With DFT (PBE), we obtain for LaCoGe (lanthanum cobalt germanide) (P4/nmm) an E_f of -0.60 eV atom⁻¹.
Calculations on BaPdGe3 (barium palladium germanide) (I4mm) with DFT (PBE) yield a net magnetic moment μ of 0.00 μ_B/atom.